Crystal  System  Theory  Remark  Result
amorphous indium gallium zinc oxide with an atomic ratio of In:Ga:Zn = 2:1:1  Ga atom (bonded to 5 O; 2.57 Å from the defect) at interstitial H (charge +1; as a hydroxyl; nearest metals Ga at 2.4 Å, Ga at 2.6 Å, Ga at 2.8 Å, In at 3.1 Å and Zn at 3.1 Å)  r2SCAN  not checked against measurements; a learned potential made the glass; without the cell's charged background, about 0.2 eV higher per unit of positive charge; with the core hole its sign may differ  initial-state Ga 1s binding-energy shift (relative to its element's mean in the defect-free film) 0.14 eV; initial-state Ga 1s binding-energy shift (relative to the same atom without the defect) 0.01 eV
a-InGaO (In:Ga = 2:1)  Ga atom (bonded to 4 O and 1 H; to 4 O without the defect; 1.76 Å from the defect) at an O vacancy holding two H (charge +2; as one H on metal and a hydroxyl; the missing O was bonded to 2 In and 2 Ga; nearest metals Ga at 1.8 Å, Ga at 1.9 Å, In at 2.7 Å, In at 3.2 Å and Ga at 3.5 Å)  r2SCAN  not checked against measurements; a learned potential made the glass; includes a lasting rearrangement of the glass; without the cell's charged background, about 0.2 eV higher per unit of positive charge; with the core hole its sign may differ  initial-state Ga 1s binding-energy shift (relative to its element's mean in the defect-free film) 0.74 eV; initial-state Ga 1s binding-energy shift (relative to the same atom without the defect) 0.45 eV
a-GaZnO (Ga:Zn = 5:1)  Ga atom (bonded to 5 O; 3.15 Å from the defect) at interstitial H (charge +1; as a hydroxyl; nearest metals Ga at 2.3 Å, Ga at 2.4 Å, Ga at 2.6 Å, Zn at 2.6 Å and Ga at 3.1 Å)  r2SCAN  not checked against measurements; a learned potential made the glass; without the cell's charged background, about 0.2 eV higher per unit of positive charge; with the core hole its sign may differ  initial-state Ga 1s binding-energy shift (relative to its element's mean in the defect-free film) 0.34 eV; initial-state Ga 1s binding-energy shift (relative to the same atom without the defect) 0.18 eV
amorphous Ga-Zn oxide (Ga:Zn = 1:1)  Ga atom (neighbours O at 1.80, 1.88, 1.88 and 1.88 Å; nearest metal Zn at 2.96 Å), defect-free, quenched sample 7  r2SCAN  not checked against measurements; a learned potential made the glass  initial-state Ga 1s binding-energy shift (relative to its element's mean in the defect-free film) -0.13 eV
amorphous In-Ga-Zn oxide (In:Ga:Zn = 3:2:1)  Ga atom (bonded to 6 O; 3.81 Å from the defect) at an O vacancy holding one H (charge +1; as H on metal; the missing O was bonded to 2 In, 1 Ga and 1 Zn; nearest metals Ga at 1.8 Å, Zn at 2.1 Å, In at 2.2 Å, In at 2.5 Å and In at 3.4 Å)  r2SCAN  not checked against measurements; a learned potential made the glass; without the cell's charged background, about 0.2 eV higher per unit of positive charge; with the core hole its sign may differ  initial-state Ga 1s binding-energy shift (relative to its element's mean in the defect-free film) -0.12 eV; initial-state Ga 1s binding-energy shift (relative to the same atom without the defect) 0.00 eV
amorphous indium gallium zinc oxide with an atomic ratio of In:Ga:Zn = 1:3:6  Ga atom (bonded to 4 O; 3.87 Å from the defect) at an O vacancy holding one H (charge -1; as H on metal; the missing O was bonded to 1 Ga and 2 Zn; nearest metals Ga at 1.8 Å, Zn at 1.9 Å, Zn at 2.5 Å, Ga at 2.9 Å and Zn at 3.4 Å)  r2SCAN  not checked against measurements; a learned potential made the glass; it may ionize in a larger cell; metals trap two of the electrons, and in HSE06 such forms are almost never as stable as charge +1; without the cell's charged background, about 0.2 eV higher per unit of positive charge; with the core hole its sign may differ  initial-state Ga 1s binding-energy shift (relative to its element's mean in the defect-free film) 0.38 eV; initial-state Ga 1s binding-energy shift (relative to the same atom without the defect) 0.03 eV
amorphous Ga2O3  Ga atom (bonded to 6 O; 3.83 Å from the defect) at an O vacancy (charge 0; the missing O was bonded to 3 Ga; nearest metals Ga at 1.4 Å, Ga at 1.5 Å, Ga at 2.8 Å, Ga at 3.2 Å and Ga at 3.3 Å)  r2SCAN  not checked against measurements; a learned potential made the glass; with the core hole its sign may differ  initial-state Ga 1s binding-energy shift (relative to its element's mean in the defect-free film) -0.06 eV; initial-state Ga 1s binding-energy shift (relative to the same atom without the defect) -0.16 eV
amorphous Ga-Zn oxide (Ga:Zn = 2:1)  Ga atom (bonded to 4 O; 3.11 Å from the defect) at an O vacancy holding one H (charge -1; as H on metal; the missing O was bonded to 2 Ga and 1 Zn; nearest metals Ga at 1.6 Å, Zn at 1.8 Å, Ga at 3.1 Å, Zn at 3.4 Å and Ga at 3.5 Å)  r2SCAN  not checked against measurements; a learned potential made the glass; metals trap two of the electrons; without the cell's charged background, about 0.2 eV higher per unit of positive charge; with the core hole its sign may differ  initial-state Ga 1s binding-energy shift (relative to its element's mean in the defect-free film) -0.13 eV; initial-state Ga 1s binding-energy shift (relative to the same atom without the defect) 0.01 eV
amorphous In-Ga-Zn oxide (In:Ga:Zn = 1:3:2)  Ga atom (bonded to 4 O; 2.41 Å from the defect) at interstitial H (charge -1; as a hydroxyl; nearest metals Ga at 2.4 Å, Zn at 2.4 Å, In at 2.7 Å, Ga at 3.0 Å and Ga at 3.0 Å)  r2SCAN  not checked against measurements; a learned potential made the glass; metals trap two of the electrons, and in HSE06 such forms are almost never as stable as charge +1; without the cell's charged background, about 0.2 eV higher per unit of positive charge; with the core hole its sign may differ  initial-state Ga 1s binding-energy shift (relative to its element's mean in the defect-free film) 0.32 eV; initial-state Ga 1s binding-energy shift (relative to the same atom without the defect) 0.12 eV
a-InGaO (In:Ga = 1:5)  Ga atom (bonded to 4 O; to 5 O without the defect; 3.08 Å from the defect) at an O vacancy (charge +2; the missing O was bonded to 1 In and 2 Ga; nearest metals In at 2.3 Å, Ga at 2.5 Å, Ga at 2.9 Å, Ga at 3.1 Å and Ga at 3.3 Å)  r2SCAN  not checked against measurements; a learned potential made the glass; includes a lasting rearrangement of the glass; without the cell's charged background, about 0.2 eV higher per unit of positive charge; with the core hole its sign may differ  initial-state Ga 1s binding-energy shift (relative to its element's mean in the defect-free film) 0.07 eV; initial-state Ga 1s binding-energy shift (relative to the same atom without the defect) -0.02 eV
amorphous indium gallium zinc oxide with an atomic ratio of In:Ga:Zn = 2:1:2  Ga atom (bonded to 4 O; 3.86 Å from the defect) at interstitial H (charge -1; as a hydroxyl; nearest metals Ga at 2.3 Å, Zn at 2.4 Å, In at 2.9 Å, Zn at 3.1 Å and In at 3.3 Å)  r2SCAN  not checked against measurements; a learned potential made the glass; the structure isn't a minimum in HSE06; metals trap two of the electrons, and in HSE06 such forms are almost never as stable as charge +1; includes a lasting rearrangement of the glass; without the cell's charged background, about 0.2 eV higher per unit of positive charge; with the core hole its sign may differ  initial-state Ga 1s binding-energy shift (relative to its element's mean in the defect-free film) -0.07 eV; initial-state Ga 1s binding-energy shift (relative to the same atom without the defect) -0.27 eV
amorphous Ga-Zn oxide (Ga:Zn = 1:2)  Ga atom (bonded to 4 O; 3.76 Å from the defect) at an O vacancy holding two H (charge 0; as two H on metals; the missing O was bonded to 4 Zn; nearest metals Zn at 1.6 Å, Zn at 1.8 Å, Zn at 2.3 Å, Zn at 2.6 Å and Zn at 3.4 Å)  r2SCAN  not checked against measurements; a learned potential made the glass; with the core hole its sign may differ  initial-state Ga 1s binding-energy shift (relative to its element's mean in the defect-free film) -0.37 eV; initial-state Ga 1s binding-energy shift (relative to the same atom without the defect) -0.33 eV